DFT results

At the HSE06 on r2SCAN geometries level, an O atom (bonded to 1 In, 2 Ga and 1 Zn; 2.95 Å from the defect) at an O vacancy holding two H (charge +2; as one H on metal and a hydroxyl; the missing O was bonded to 2 In and 1 Ga; nearest metals Ga at 1.9 Å, In at 2.1 Å, In at 2.2 Å, Ga at 3.2 Å and Ga at 3.2 Å) in amorphous InGaZnO_x (In/Ga/Zn molar ratio 1/3/2) (remark: such values missed their lab check; a learned potential made the glass) shows a quadrupole coupling C_Q of ¹⁷O of -1.57 MHz.
According to RPBE ΔSCF on r2SCAN+rVV10 geometries, a C atom (bonded to 2 H, N and C; C-N 1.43 Å, C-C 1.51 Å) of intact adsorbed SiH3(NEt2) on pristine RuAl(110) (coverage = 1.00/nm2) (remark: not checked against measurements; at best metastable, as a reacted form is lower) has a core-level C 1s binding-energy shift (relative to C bonded to 2 H, N and C in gaseous SiH3(NEt2), after adding the adsorbate-free surface's work function) of -1.40 eV.
At the ωB97M-V//ωB97X-D3(BJ) level, gaseous Nb(O)Me2 (name: dimethyloxoniobium) (remark: not checked against measurements) shows a vertical ionization energy of 7.61 eV, an adiabatic ionization energy of 7.37 eV and a vertical electron affinity of 0.79 eV.
According to B2GP-PLYP-D3(BJ)//ωB97X-D3(BJ), the gas-phase ion-pair dissociation e⁻ + ScH3 → ScH2⁺ + H⁻ + e⁻ (remark: not checked against measurements; a ground state's spin is unsure) has a thermochemical threshold energy at 0 K of 9.17 eV.
According to ωB97M-V//ωB97X-D3(BJ), the gas-phase dissociation Cu(OMe)2⁺ → Cu(OMe) + OCH3⁺ (rearranged) (remark: not checked against measurements; the double hybrid and the other functionals disagree; a ground state's spin is unsure) has a dissociation energy at 0 K of 0.94 eV.
According to rev-vdW-DF2, the surface reaction Al(CH3)Br2(a) → AlBr2(a) + CH3(a) over Al-terminated TiAl(110) (γ phase) has a Al-C distance in the transition state (breaking bond) of 2.67 Å, a magnitude of the transition state's imaginary frequency (rigid slab) of 81 cm-1, a net Bader charge on the adsorbate in the transition state of -1.45 e and a zero-point correction to the forward barrier of -0.01 eV.
At the RPBE//rev-vdW-DF2 level, cyclo[CCH(O)CHCHCHCH]* → cyclo[CCCH(O)CHCHCH]* + H* on Ru(10-11) shows an activation barrier from the adsorbed reactant of 0.54 eV.
According to PBEsol ΔSCF on r2SCAN+rVV10 geometries, a C atom (in C10H31N5Ta; bonded to 3 H and N; one of 10 alike) of reacted Ta(NMe2)5 (turned into C10H31N5Ta (with H from the slab, on O)) on amorphous SiO2 with 4.1 OH groups/nm² (coverage = 0.69/nm2) (remark: its lab check passed, but had no case like this; one small patch, and a learned potential made the glass; the surface is metastable, as it has a lower form; other products may be lower) has a core-level C 1s binding energy (from the vacuum level of the adsorbate-free surface, calibrated to one measured line) of 290.60 eV.
According to r2SCAN + T-matrix, an As atom occupying an O lattice site (As_O) in α-Al2O3 (#167) (q = +5, As displaced from the lattice site on relaxation, similar to a vacancy–interstitial complex) (remark: not checked against measurements; the defect's scattering is probably a little low; a weak resonance can come from the cell's size) has a resonant phonon-scattering frequency of 1.8 THz.
At the rev-vdW-DF2 level, Cu(111) with adsorbed CH2NH shows a shortest bond from adsorbate N to surface Cu of 2.00 Å, a C-H bond length within the adsorbate of 1.10 Å, a C-N bond length within the adsorbate of 1.28 Å and a N-H bond length within the adsorbate of 1.03 Å.
According to PBEsol, HfO2:(Al,Ta) in the polar Pca2₁ phase, on 6.25% and 6.25% of cation sites respectively ((001) film, 0% biaxial strain, one Hf28Al2Ta2O64 SQS) (remark: not checked against measurements) has a mean static permittivity (at fixed strain) of 23.0, a static permittivity normal to the film (at fixed strain) of 23.9, a mean optical permittivity of 5.13, a static permittivity along the long axis a (at fixed strain) of 19.8, a static permittivity along b (at fixed strain) of 25.4 and a static permittivity along the polar axis c (at fixed strain) of 23.9.
According to B3LYP-D4/C-PCM, the first transition state in the aqueous cleavage of the Si-O bond of Si(OH)2-O in the ring Si(OH)2O(SiH2O)3 (a cluster model of SiO2) by H3PO4 (3 further explicit waters, etchant at 1 mol/L, associative path; at this point: Si-O forms) has a Si-O distance (bond to the leaving group) of 1.663 Å, a magnitude of the imaginary frequency of 118 cm-1, a Si-O distance (forming bond) of 2.242 Å and an angle between the forming bond and the bond to the leaving group of 84 degrees.
According to r2SCAN, the Bi-C pair (Bi_Si–C_Si) in Si (charge -1, Cs but nearly C3v symmetry, local vibrational mode: the 2nd highest of 2) has a share of the mode's kinetic energy (on the defect's C) of 0.80, a share of the mode's kinetic energy (on a Si 1.90 Å from the defect's C) of 0.11, a share of the mode's kinetic energy (on a Si 1.88 Å from the defect's C, the higher in share of 2 such) of 0.04, a share of the mode's kinetic energy (on a Si 1.88 Å from the defect's C, the lower in share of 2 such) of 0.04 and an angle of the motion from a ⟨111⟩ direction (for the defect's C) of 21 degrees.
According to transition-state theory on HSE06-D3(BJ)//r2SCAN+rVV10 with a ωB97M-V cluster correction, the reaction Cl* + H* → HCl(g) (recombinative desorption) at two bonded surface atoms (Si-Cl and Ge-H) on otherwise H-passivated Si(110) surface (1.25 nm² surface cell) (remark: r2SCAN+rVV10 missed its lab check on barriers; the products lie above the transition state) has a log10 of the rate constant of crossing the barrier in s⁻¹ (400 °C) of -5.3, a log10 of the rate constant of crossing the barrier in s⁻¹ (600 °C) of -1.0, a log10 of the rate constant of crossing the barrier in s⁻¹ (800 °C) of 1.7 and a log10 of the rate constant of crossing the barrier in s⁻¹ (1000 °C) of 3.6.
According to r2SCAN+rVV10, rearranged NH2/NH-terminated amorphous Si3N4 after replacement of 3.4 NH2/nm² with Cl (1.16 nm² surface cell) (remark: a rebuilt layer, which a real surface needn't reach; one patch of a glass that a learned potential made) has a mean Bader charge before the modification (surface Si bonded to 1 Cl of the added atoms) of 3.20 e, a mean Bader charge after the modification (surface Si bonded to 1 Cl of the added atoms) of 3.17 e, a mean length of the intact back bonds to N before the modification (surface Si bonded to 1 Cl of the added atoms) of 1.742 Å and a mean length of the intact back bonds to N after the modification (surface Si bonded to 1 Cl of the added atoms) of 1.728 Å.
At the rev-vdW-DF2 level, the band of the bend of CH bonded to two C (mixed with the bend of NH bonded to C and Hf; C-C stretch of CH bonded to two C; the 3rd highest in wavenumber of 9 such; one mode per cell) at the reacting site after the step OH* + aniline → NHPh* + H2O on hydroxylated m-HfO2(-111) (2.3 terminal OH and 2.3 μ-OH per nm²) (cell area 1.3 nm²) (remark: not checked against measurements; the product may have lower forms) shows an infrared intensity (per cell, field normal to the surface) of 4.4 km/mol.
According to HSE06 ΔSCF on r2SCAN geometries, a Zn atom (with a share of the trapped electrons; neighbours O at 1.91, 2.05 and 2.37 Å; nearest metal Zn at 2.50 Å; 2.4 Å from the defect) at interstitial H (charge -1; as a hydroxyl; nearest metals Zn at 2.3 Å, Zn at 2.4 Å, Ga at 2.5 Å, Zn at 2.5 Å and Zn at 2.6 Å) in amorphous Ga-Zn oxide (Ga:Zn = 1:5) (remark: not checked against measurements; a learned potential made the glass; it may ionize in a larger cell; metals trap two of the electrons, and in HSE06 such forms are almost never as stable as charge +1; includes a lasting rearrangement of the glass; without the cell's charged background, about 0.2 eV higher per unit of positive charge) has a core-level Zn 2p binding-energy shift (relative to its element's mean in the defect-free film) of -0.29 eV.
At the PBE0-D3(BJ)/SMD//B3LYP-D4 with 12 explicit outer waters level, the aqueous equilibrium [AsO2(OH)2]⁻ + C6H6O2 ⇌ [As(C6H4O2)(OH)4]⁻ (ligand, in any protonation state: catecholate) (remark: not checked against measurements, and ωB97M-V/SMD's mean absolute error on binding constants is 1.8 log units) shows a log10 of the equilibrium constant at 25 °C of -5.3.
According to binary-encounter-Bethe (BEB) theory on Hartree-Fock orbitals with an ωB97M-V threshold, gaseous MoCl(PMe3) (name: chloro(trimethylphosphine)molybdenum) (remark: not checked against measurements; Hartree-Fock's electronic state may differ from DFT's) has an electron-impact ionization rate coefficient (Maxwellian electrons, kT = 2 eV) of 1.1e-15 m³/s, an electron-impact ionization rate coefficient (Maxwellian electrons, kT = 3 eV) of 6.7e-15 m³/s, an electron-impact ionization rate coefficient (Maxwellian electrons, kT = 5 eV) of 3.6e-14 m³/s and an electron-impact ionization rate coefficient (Maxwellian electrons, kT = 10 eV) of 1.6e-13 m³/s.
According to LDA, aluminum- and cerium-doped Pca2_1 HfO2 with the two dopants on 12.5% and 6.25% of the cation sites respectively and 3.12% of the O sites vacant for charge compensation (fully relaxed Hf26Al4Ce2O62 supercell, one special quasi-random structure) (remark: not checked against measurements) has a mean optical permittivity of 5.16.
At the B2GP-PLYP-D3(BJ)//ωB97X-D3(BJ) level, SeCl3 → SeCl2 + Cl (gas phase) (remark: not checked against measurements) shows a bond dissociation energy at 0 K of 1.06 eV.
At the LAK on r2SCAN geometries level, an O atom (bonded to 1 In and 3 Zn; 3.09 Å from the defect) at an O vacancy holding one H (charge -1; as H on metal; the missing O was bonded to 1 In and 3 Zn; nearest metals In at 1.4 Å, Zn at 1.8 Å, Zn at 2.1 Å, Zn at 2.7 Å and Zn at 3.3 Å) in amorphous In-Zn-O with In:Zn = 1:3 (remark: such values missed their lab check; a learned potential made the glass; it may ionize in a larger cell; metals trap two of the electrons, and in HSE06 such forms are almost never as stable as charge +1) shows a quadrupole coupling C_Q of ¹⁷O of -2.48 MHz.
At the HSE06 level, w-Al0.75Sc0.25N:(Si,C) with Si substituting 8.33% of cations and C substituting 8.33% of anions (zero external stress, random alloy modelled by one Al32Sc12Si4C4N44 SQS, no domain walls) (remark: the same calculation in r2SCAN+rVV10 missed its lab check) shows a piezoelectric constant d33 of 16.1 pm/V, a piezoelectric constant d31 of -5.7 pm/V, a piezoelectric constant d15 of -2.1 pm/V and a piezoelectric constant d33,f of a clamped film (along c) of 10.11 pm/V.
At the LC-ωPBE-D3(BJ)/SMD//B3LYP-D4 level, the aqueous cleavage of the Ge-Si bond of GeHF2-SiH3 (a cluster model of SiGe) by OH⁻ (3 further explicit waters, etchant at 1 mol/L, associative path) (remark: this method missed its lab check; no saddle was found, so a constrained structure stands in for it) shows a Gibbs energy of the second transition state relative to the separated reactants (Ge-Si breaks, 25 °C) of 98.7 kJ/mol.